Simulation summary

Q: What does PBEsol give for In3GaP3As (No. 38)?
A: The heat of formation is -0.21 eV/atom.

Task: estimate the PBEsol result for La6Al2O (No. 225).
Answer: heat of formation -0.74 eV/atom

Q: What does r²SCAN give for In2GaAlSb2As2 (No. 8)?
A: The heat of formation is -0.32 eV/atom.

Q: What does HSE06 give for LaTa2Si2 (No. 139) (remark: doubtful: it includes the strain energy of another functional's geometry)?
A: The heat of formation is -0.69 eV/atom.